Computed values

Q: What does r²SCAN give for the (0001) face of rhombohedral LaNiO$_{3}$ (outermost layer LaO$_{3}$, subsurface Ni)?
A: The work function is 4.9 eV.

Q: What does r2SCAN+rVV10 give for the (100) face of tetragonal PbTe$_{3}$ (P4/nmm) (outermost layer PbTe$_{3}$, subsurface PbTe$_{3}$)?
A: The work function is 4.6 eV.

Task: estimate the r²SCAN result for the (100) face of Cu$_{2}$MnAl Heusler alloy (Fm-3m) (outermost layer 2 Cu, subsurface MnAl).
Answer: work function 4.4 eV

Task: estimate the r²SCAN result for the (11-21) face of hexagonal La$_{3}$Pd$_{2}$ZnIn$_{3}$ (P-62m) (outermost layer half a plane of ZnIn, subsurface 2 Pd).
Answer: work function 3.5 eV